Calculations on cadmium substituting for vanadium in D022 VAl<sub>3</sub> (1 of 9 replaced) with HSE06 yield a substitution energy of 3.61 eV.
Calculations on Rb<sub>2</sub>PdO<sub>2</sub> (Immm, orthorhombic) with PBEsol yield a compression modulus of 59 GPa.